1. Sb₂AsTe (R-3m, #166): r2SCAN+rVV10 formation energy 0.0 eV per atom